First-principles data

Q: What does PET-OMat-S (machine-learned potential) give for trigonal MnFePtCo9 (space group P3m1, #156)?
A: The modulus of rigidity (Hill average) is 78.48 GPa, the Young's modulus E in the Hill approximation is 200.2 GPa, the elastic stiffness constant C11 is 286.4 GPa, the elastic stiffness constant C12 is 92.18 GPa, the elastic stiffness constant C13 is 67.09 GPa and the elastic stiffness constant C33 is 310.4 GPa.

Task: estimate the r²SCAN result for tetragonal Pb4S2SeTe (space group I-4m2, #119).
Answer: V/N 29.6 Å³ per atom

Q: What does r2SCAN+rVV10 give for TiTa7Al2C6 (space group P3m1) (-0.5% biaxial strain in the (0001) plane)?
A: The mean density of states in a window of roughly ±0.4 eV centred on E_F is 0.243 states/eV per atom.

Task: estimate the rVV10 result for Ge2Au2Te5 (space group P-3m1) (P-3m1 order with 0% unlike pairs).
Answer: formation energy -0.04 eV atom⁻¹

Q: What does GGA-PBEsol give for orthorhombic ordered Zr0.5Ti0.5O2 (space group Pmn2_1, #31) (+2% biaxial strain in the (001) plane) (remark: doubtful)?
A: The harmonic average of the effective mass of holes over crystal directions is 2.487 m0.

Task: estimate the PET-OMAD-S (machine-learned potential) result for Pb3S2Se (space group I4/mmm) (+0.5% uniaxial strain along [001]).
Answer: ΔE vs. the undeformed cell 0.262 meV per atom and σ (uniaxial, tension positive) 0.625 GPa

Task: estimate the HSE06@PBE result for tetragonal K3TaO8 (space group I-42m, #121) (-1.5% biaxial strain in the (001) plane).
Answer: calculated minimum direct band gap 5.773 eV

Task: estimate the GGA-PBEsol result for trigonal In2GaYN4 (space group P3m1, #156).
Answer: CBM effective mass 0.11 m0

Task: estimate the MACE-MPA-0 (machine-learned potential) result for monoclinic ordered Sn0.5Si0.5O2 (space group P2, #3).
Answer: V/N 14.8 Å³ per atom

Task: estimate the r²SCAN result for tetragonal ordered W0.5Mo0.5O3 (space group P4/nmm, #129) (P4/nmm order with 33% unlike pairs).
Answer: V/N 14.1 Å³ per atom

Task: estimate the LDA result for Ni.
Answer: magnetization M 0.57 μ_B/atom
Experiment gives it a saturation moment per atom of 0.6 μB (bulk).

Q: What does GGA-PBEsol give for orthorhombic W2MoSi6 (space group C222, #21) (-2.4% biaxial strain in the (100) plane)?
A: The frequency of the lowest Γ-point optical mode (negative values denote imaginary frequencies) is 161.4 1/cm.